First-principles data

Within HSE06, Sr$_{2}$LaInTe$_{4}$ (P2/m) is found to have a formation energy of -1.55 eV atom⁻¹.